cubic KRbAgAlF6 [F-43m] by DFT-PBE (remark: doubtful: it includes the strain energy of another functional's geometry) -> formation energy -2.77 eV/atom
orthorhombic AgNiAu2Sn2 [Cmcm] by PET-OMat-S (machine-learned potential) -> formation energy -0.10 eV/atom